Computed values

According to r²SCAN, FeCoNi2 (P4/mmm) (remark: metallic, and in good metals electrons carry most of the heat) has a Pugh's ratio B/G of 2.40, a longitudinal elastic wave velocity (v_l) of 6.07 km s⁻¹, a transverse acoustic velocity of 3.14 km s⁻¹, an average sound velocity of 3.52 km s⁻¹, a T_Debye of 473 K and a minimum phonon thermal conductivity of 1.4 W/mK.

According to r²SCAN, CaF₄Gd₂S₂ (#139) has a maximum sphere-projected spin moment of 6.93 Bohr magnetons.